Simulation summary

1. ordered Cs1.5K0.5Mo0.5W0.5O4 (space group P3m1): rSCAN (remark: doubtful) orientationally averaged effective hole mass (harmonic average) 5.448 m0
2. ordered AlAs0.75Sb0.25 (space group Amm2): PBEsol orientationally averaged effective hole mass (harmonic average) 0.223 m0, Hill-averaged shear modulus G_H 36.25 GPa, Young's modulus (Voigt–Reuss–Hill average) 91.97 GPa, ν (Hill average) 0.269, Vickers hardness predicted by an empirical model 5.473 GPa
3. Ca2MgAl2Se6 (space group P1): PBEsol (remark: doubtful) orientationally averaged effective hole mass (harmonic average) 1.497 m0
4. ZnCd3Se2Te2 (space group Amm2): PBEsol orientationally averaged effective hole mass (harmonic average) 0.139 m0, Hill-averaged shear modulus G_H 16.45 GPa, Young's modulus (Voigt–Reuss–Hill average) 44.29 GPa, ν (Hill average) 0.346, longitudinal wave velocity of the polycrystalline aggregate 3.489 km s⁻¹